Task: estimate the r2SCAN+rVV10 result for an O atom (in a molecule with no bond to the surface; bonded to H and P) of intact adsorbed BuPO3H2 on amorphous SiO2 with 4.1 OH groups/nm² (coverage 0.69 per nm²) (remark: one small patch, and a learned potential made the glass; the surface is metastable, as it has a lower form).
Answer: internuclear distance of the oxygen-hydrogen bond 0.96 Å, internuclear distance of the oxygen-phosphorus bond 1.59 Å and vertical distance above the highest heavy atom of the adsorbate-free surface 1.7 Å